Calculated properties

Formula & Space group & Theory & Remark & ΔE relative to R3m [meV atom⁻¹] \\
\hline
carborundum & P63/mmc & optB86b-vdW & doubtful: it includes the strain energy of another functional's geometry & 6.22 \\